Calculated properties

freestanding Hf<sub>0.5</sub>Zr<sub>0.5</sub>O<sub>2</sub> membrane with (-111) faces and 5 cation layers, derived from the monoclinic P21/c polymorph, alternating planes of hafnium and zirconium, uptake of 2 H<sub>2</sub>O per 44 Å² cell on each face by r²SCAN+rVV10 (remark: not checked against measurements; sensitive to the arrangement of H) → eff. coordination no., cation layer 1 from the higher-vacuum-level side 6.5, eff. coordination no., cation layer 2 from the higher-vacuum-level side 6.8, eff. coordination no., cation layer 3 from the higher-vacuum-level side 6.7, eff. coordination no., cation layer 4 from the higher-vacuum-level side 6.8, eff. coordination no., cation layer 5 from the higher-vacuum-level side 6.5
freestanding HfO<sub>2</sub> membrane with (111) faces and 3 cation layers, derived from the monoclinic P21/c polymorph, each face losing 4 O per 49 Å² and gaining 2 F for every O lost by r²SCAN+rVV10 (remark: not checked against measurements) → effective coordination number (ECoN) of cation layer 1, counted from the surface (average of the two surfaces) 6.4, effective coordination number (ECoN) of cation layer 2, counted from the surface (average of the two surfaces) 6.7
free-standing (111) slab of polar orthorhombic (Pca21) ZrO<sub>2</sub> with 5 cation layers, polar axis [001], coverage of 3 H<sub>2</sub>O per 46 Å² on each face, with 1 H⁺ per 46 Å² shifted from the positive face to the negative face by r²SCAN+rVV10 (remark: not checked against measurements) → ECoN in cation layer 1 (numbered from the positive face of the polarization) 6.6, ECoN in cation layer 2 (numbered from the positive face of the polarization) 6.7, ECoN in cation layer 3 (numbered from the positive face of the polarization) 6.8, ECoN in cation layer 4 (numbered from the positive face of the polarization) 6.7, ECoN in cation layer 5 (numbered from the positive face of the polarization) 6.6